Computed values

Within ωB97X-D3(BJ), gaseous MnCp(CO)2(NCMe)⁻ (doublet, in loosely held pieces, anion of: (acetonitrile)dicarbonyl(cyclopentadienyl)manganese) is found to have a distance between the closest pair of manganese and carbon atoms of 1.756 Å and a d(Mn–N) of 6.294 Å.
gaseous MnCp(CO)(CNMe)⁺ (sextet, cation of: carbonyl(cyclopentadienyl)(methyl isocyanide)manganese) was studied in ωB97X-D3(BJ) (remark: a ground state's spin is unsure), where its shortest distance from the central manganese atom to a ligand carbon atom equals 2.174 Å, its maximum centre-to-ligand Mn–C distance equals 2.458 Å, its angle between two Mn–C bonds equals 96 deg, its C-Mn-Cp angle (min.) equals 114 deg and its widest C-Mn-Cp bond angle equals 149 deg.